Calculations on Mg$_{2}$CoCl$_{6}$ in P$\bar{3}$1m with r²SCAN+U+rVV10 yield a 3d orbital population per Co atom (occupied states) of 7.2, a normalized first moment of the occupied Co 3d projected density of states about the VBM of -2.65 eV, a 3p orbital population per Cl atom (occupied states) of 5.7 and a normalized first moment of the occupied Cl 3p projected density of states about the VBM of -1.81 eV.